{"formula": "Os", "sg": "P63/mmc", "case": "Hf migration by the vacancy mechanism, on Os's site, paired with a vacancy of Os", "xc": "PBEsol on r2SCAN geometries", "remark": "the same calculation in r2SCAN missed its lab check on differences between solutes", "Q with thermal equilibrium vacancies [eV]": 6.28, "extrinsic diffusion activation energy (fixed vacancy concentration) [eV]": 2.80}
{"formula": "Nb₂N", "sg": "P3̄1m, trigonal", "case": "vacancy-mediated migration of rhodium, Nb-substitutional, in a pair with V_Nb, rich limits at Δμ_i = 0 or zero vacancy formation energy, whichever is reached first, without other compounds", "xc": "DFT (r2SCAN)", "remark": "this method missed its lab check; diffusion in real samples may be far faster", "diffusion activation energy at the equilibrium vacancy concentration under Nb-rich conditions [eV]": 5.43, "diffusion activation energy at the equilibrium vacancy concentration under N-rich conditions [eV]": 3.85}
{"formula": "RuSi", "sg": "Pm3̄m, cubic", "case": "vacancy-mediated migration of lanthanum, Ru-substitutional, in a pair with V_Ru, rich limits at Δμ_i = 0 or zero vacancy formation energy, whichever is reached first, without other compounds", "xc": "DFT (r2SCAN)", "remark": "this method missed its lab check; an upper bound; diffusion in real samples may be far faster", "diffusion activation energy at the equilibrium vacancy concentration under Ru-rich conditions [eV]": 3.00, "diffusion activation energy at the equilibrium vacancy concentration under Si-rich conditions [eV]": 2.73}
{"formula": "Ru2Al3", "sg": "I4/mmm", "case": "Ga migration by the vacancy mechanism, on Ru's site, paired with a vacancy of Ru, rich limits set by the pure elements or spontaneous vacancies, ignoring other compounds", "xc": "RPBE on r2SCAN geometries", "remark": "the same calculation in r2SCAN missed its lab check; an upper bound; diffusion in real samples may be far faster", "diffusion activation energy at the equilibrium vacancy concentration under Ru-rich conditions [eV]": 5.00, "diffusion activation energy at the equilibrium vacancy concentration under Al-rich conditions [eV]": 3.32}
{"formula": "Ta₂C", "sg": "P3̄m1, trigonal", "case": "vacancy-mediated migration of chromium, Ta-substitutional, in a pair with V_Ta, rich limits at Δμ_i = 0 or zero vacancy formation energy, whichever is reached first, without other compounds", "xc": "PBEsol on r2SCAN geometries", "remark": "the same calculation in r2SCAN missed its lab check; diffusion in real samples may be far faster", "diffusion activation energy at the equilibrium vacancy concentration under Ta-rich conditions [eV]": 8.72, "diffusion activation energy at the equilibrium vacancy concentration under C-rich conditions [eV]": 7.72}
{"formula": "V₂N", "sg": "P3̄1m, trigonal", "case": "vacancy-mediated migration of potassium, at a V lattice site with a paired V vacancy, rich limits bounded by the pure elements or by spontaneously forming vacancies, no competing compounds included", "xc": "RPBE on r2SCAN geometries", "remark": "the same calculation in r2SCAN missed its lab check; diffusion in real samples may be far faster", "diffusion activation energy at the equilibrium vacancy concentration under V-rich conditions [eV]": 4.18, "diffusion activation energy at the equilibrium vacancy concentration under N-rich conditions [eV]": 2.91}
{"formula": "VN", "sg": "P6̄m2, hexagonal", "case": "vacancy-mediated migration of osmium, N-substitutional, in a pair with V_N, rich limits at Δμ_i = 0 or zero vacancy formation energy, whichever is reached first, without other compounds", "xc": "RPBE on r2SCAN geometries", "remark": "the same calculation in r2SCAN missed its lab check; diffusion in real samples may be far faster", "diffusion activation energy at the equilibrium vacancy concentration under V-rich conditions [eV]": 2.84, "diffusion activation energy at the equilibrium vacancy concentration under N-rich conditions [eV]": 4.79}
{"formula": "Ti₂CN", "sg": "I4₁/amd, tetragonal", "case": "vacancy-mediated migration of vanadium, atomically ordered alloy, impurity substituting for titanium and paired with a vacant titanium site", "xc": "PBEsol on r2SCAN geometries", "remark": "the same calculation in r2SCAN missed its lab check; diffusion in real samples may be far faster", "diffusion activation energy at the equilibrium vacancy concentration, bulk Ti reference [eV]": 10.30}